α-Al₂O₃, (Zn_Al–Zr_Al) defect complex, charge +1, spin 1/2, about C1 symmetry, nucleus: Al with 6 O at 1.82 to 2.00 Å, 1.86 Å from the atom with the most spin by HSE06 hybrid DFT (remark: the isotropic part lacks core polarization) -> principal ²⁷Al hyperfine value (smallest in size) -24.4 MHz, principal ²⁷Al hyperfine value (middle in size) -27.5 MHz, principal ²⁷Al hyperfine value (largest in size) -28.1 MHz